DFT results

Calculations on Fe2GeO5 (P-1) with DFT (r2SCAN) yield a theoretical density of 4.98 g/cm³, a formation energy with respect to competing phases of 54 meV atom⁻¹ and an atomisation energy per atom of 5.11 eV/atom.